First-principles data

3C-SiC [F-43m], Ru replacing Si (Ru_Si), 3C polytype, charge +1, spin 1/2, about D2d symmetry, nucleus: C with 4 Si at 1.88 to 1.89 Å, 4.75 Å from the atom with the most spin, mean of 4 alike
functional: DD-PBE0 on HSE06 geometries
A_iso(¹³C): 3.44 MHz
¹³C anisotropic hyperfine parameter b (A∥ = a + 2b): 0.89 MHz
N↑ − N↓ in the atom's Voronoi cell: 0.007 electrons

cubic diamond (C), Be–N defect pair (Be_C–N_C), charge +1, spin 1, about C3v symmetry, nucleus: C with 3 C at 1.49 to 1.51 Å and 1 Be at 1.71 Å, with the most spin, mean of 3 alike
functional: r2SCAN on HSE06 geometries
remark: in a test radical the isotropic part was over 25% off the all-electron value
A_iso(¹³C): 27.3 MHz
¹³C anisotropic hyperfine parameter b (A∥ = a + 2b): 14.2 MHz